Calculations on AuNi₄Yb in F4̄3m with GGA-PBEsol (remark: doubtful) yield a net spin moment of 0.2 μB/atom. With rMS-RPBEl, we obtain for L12 GaFe₃ (+4.5% shear, axes [001] and [110]) a net spin moment of 1.8 μB/atom.